Calculated properties

r2SCAN on r2SCAN+rVV10 geometries predicts that a C atom (in C12H33HfN4; bonded to 2 H, N and C; one of 4 alike) of reacted Hf(NEtMe)4 (turned into C12H33HfN4 (with H from the slab, on Hf and O)) on hydroxylated (1̄11) surface of monoclinic HfO₂ (2.3 terminal OH/nm², 2.3 bridging OH/nm², 2.3 H₂O/nm²) (adsorbate coverage of 0.76 per nm²) (remark: other products may be lower) has an initial-state Bader charge of C (no core hole) of 0.40 e, a QTAIM charge of C in the presence of the core hole, including the hole's charge of -0.73 e, a Bader electrons gained by the adsorbate upon core-hole creation (overestimates the charge transfer) of 0.14 and a range of initial-state C 1s core-level shifts among like atoms (max − min) of 0.67 eV.